Simulation summary

Au8CaNa3Cs4 (Pm, No. 6) / r2SCAN / volume 32.5 Å³/atom
AgMg2GaTe4 (I-42m) / r²SCANh / formation energy from the elements -0.73 eV per atom
Hf3Lu4O12 (P-1, No. 2) / r²SCAN+rVV10 / volume 12.4 Å³/atom
MgLaSi (Pnma, No. 62) / r2SCAN / volume 24.4 Å³/atom